α-cristobalite SiO2(101) surface with 4.9 single silanol groups per nm², band of the C-H stretch of CH bonded to two C and O (3 modes per cell) at the reacting site after the step O-H* + Hf(OiPr)4 → O-Hf(OiPr)3* + iPrOH, in-plane cell area of 1.6 nm² by rev-vdW-DF2 (remark: not checked against measurements; the product may have lower forms) → integrated IR absorption intensity per cell, polarised along the surface normal 36 km/mol